Simulation summary

| crystal | symmetry | case | method | remark | result |
|---|---|---|---|---|---|
| gallium phosphide (GaP) | No. 156 | germanium atom occupying a phosphorus lattice site, substitution level 1/18 | DFT-LDA | doubtful | net spin moment of the cell 0.000 μB; largest spin moment on one atom 0.000 μB |
| FePd$_2$Ni$_4$ (100) | No. 12 | film thickness 4.2 Å | EAM (force field) | - | surface energy 1.85 J/m² |
| Bi$_3$SbSeTe$_5$ | No. 8 | - | DFT (PBE) | - | formation energy -0.22 eV per atom |
| lithium oxide (Li$_2$O) | No. 225 | (111) facet, film thickness 13.2 Å | PBE+D3(BJ) | - | electron affinity 0.96 eV |
| Si$_7$P | No. 166 | near configuration | DFT (PBE) | doubtful | interaction energy of the pair (negative for attraction) 0.079 eV |
| CdGeN2 | - | (11-20) film, about 8 Å thick (on the ordered crystal's own axes), with Zn for the outermost Cd | HSEsol | doubtful: the step to a band edge, which was taken from another method's bands, may not hold here | theoretical smallest direct gap 0.726 eV |
| marcasite-type ruthenium diarsenide | - | iridium atom occupying a ruthenium lattice site, substitution level 1/8 | PET-OMat-S+D3(BJ) (machine-learned potential) | - | substitution energy -0.19 eV |
| diyttrium carbide (Y$_2$C) | - | thin film exposing the (11$\bar{2}$0) face, ~7 Å thick | HSE06 hybrid DFT | - | theoretical band gap 0.00 eV |
| InGaAl4N6 | Cm | neutral Al monovacancy (V(Al)) (site 4 of 4), 36-atom supercell | DFT (PBEsol) | - | mean outward shift of the defect site's first shell of neighbours 0.207 Å; largest shift of a host atom 0.288 Å |
| HfNF (110) | No. 216 | film thickness 9.1 Å | HSE06@PBE | - | electron affinity 1.50 eV |
| MgAl$_2$ | No. 164 | neutral missing aluminum atom, in the aluminum-rich limit, using a cell of 27 atoms | DFT-LDA | - | formation energy 0.88 eV |
| In$_2$AlAs$_3$ (100) | No. 119 | film thickness 4.2 Å | DFT-LDA | - | electron affinity 3.89 eV |
| Cd$_2$HgSeTe$_2$ (010) | No. 44 | film thickness 4.6 Å | DFT (PBE) | - | theoretical band gap 1.49 eV |
| TaWO$_4$ (010) | No. 65 | film thickness 10.7 Å | DFT (PBE) | doubtful | density of states within about 0.2 eV of the Fermi level 0.444 states/eV per atom |
| Zn$_3$CdS$_2$SeTe | No. 8 | - | Stillinger-Weber (force field) | - | transverse speed of sound in a polycrystal 2.599 km/s; elastic Debye temperature 300.1 K |
| MgO | - | (110) film, about 14 Å thick, with Zn for the outermost Mg | DFT (PBE) | - | theoretical band gap 1.23 eV |
| CoCu (11$\bar{2}$0) | No. 166 | film thickness 6.2 Å | DFT (PBE) | - | surface energy 1.95 J/m² |
| Ga$_2$AlAs$_3$ (010) | No. 36 | film thickness 10.4 Å | r2SCAN meta-GGA | - | surface energy 0.62 J/m² |
| TaNbCN | No. 160 | neutral oxygen at an interstitial site, 28 atoms per supercell | r2SCAN meta-GGA | - | density of states within about 0.4 eV of the Fermi level 0.283 states/eV per atom |
| VTaNbC$_3$ | No. 156 | neutral carbon interstitial, 24-site supercell, all Δμ = 0 relative to the elemental phases | PET-OMAD-S (machine-learned potential) | - | formation energy 3.17 eV |
| Sc3Sb2AsSe3Te6 | - | sheet | WC | doubtful: the cell and its end members may not have kept one structure | energy of mixing from ScSbSeTe2 and ScAsSeTe2 as such sheets 0.057 meV/atom |
| AuCuAl$_2$ (100) | No. 11 | film thickness 12.4 Å | DFT-LDA | - | work function 4.65 eV |
| NiFe | No. 69 | neutral antisite nickel on the iron sublattice (next to 6 Fe and 6 Ni), 32 atoms per supercell | DFT (PBEsol) | - | mean outward shift of the defect site's first shell of neighbours -0.008 Å; largest shift of a host atom 0.023 Å |
| GeSi$_4$C (010) | No. 44 | film thickness 3.6 Å | DFT (PBE) | - | theoretical band gap 0.00 eV |